Task: estimate the r2SCAN meta-GGA result for the Ni-Ir-Zn compound Ni₈Ir₂Zn (space group C2/m).
Answer: sizes of spin moments (with spin-orbit coupling, Ir) 0.52 μB and net spin moment (with spin-orbit coupling) 5.98 μB per formula unit

Q: What does r2SCAN+rVV10 give for UTeCl₉ (space group P1̄)?
A: The sizes of spin moments (with spin-orbit coupling, U) is 0.98 μB.

Q: What does r2SCAN meta-GGA give for Fe4Pd15Sn (space group P4/mmm)?
A: The sizes of spin moments (with spin-orbit coupling, Fe) is 3.58 μB.

Q: What does r2SCAN meta-GGA give for rubidium nickel uranium sulfide (RbNiU₂S₄) (space group Cmcm)?
A: The sizes of spin moments (with spin-orbit coupling, Ni) is 0.19 μB, the sizes of spin moments (with spin-orbit coupling, U) is 2.08 μB and the net spin moment (with spin-orbit coupling) is 4.77 μB per formula unit.

Q: What does r2SCAN+U+rVV10 give for thallium barium molybdenum bromide (Tl₂BaMoBr₈) (space group P2/m)?
A: The sizes of spin moments (with spin-orbit coupling, Mo) is 2.15 μB and the net spin moment (with spin-orbit coupling) is 2.01 μB per formula unit.

Task: estimate the r2SCAN meta-GGA result for bismuth niobium telluride (BiNb₆Te₈) (space group P3̄).
Answer: sizes of spin moments (with spin-orbit coupling, Bi) 0.00 μB

Task: estimate the r2SCAN+rVV10 result for thallium silver uranium telluride (Tl₃AgU₂Te₆) (space group C2/m).
Answer: sizes of spin moments (with spin-orbit coupling, U) 2.06 μB and net spin moment (with spin-orbit coupling) 3.85 μB per formula unit

Task: estimate the r2SCAN+U+rVV10 result for thallium molybdenum chloride (Tl₃MoCl₇) (space group Cm).
Answer: sizes of spin moments (with spin-orbit coupling, Mo) 1.47 μB